Simulation summary

compound & method & ε(0) & observed \\
\hline
B-ditantalum pentoxide & DFT (PBEsol) & 32.5 & Ta2O5 (phase not stated): static permittivity = 25 (298 K, approximate) \\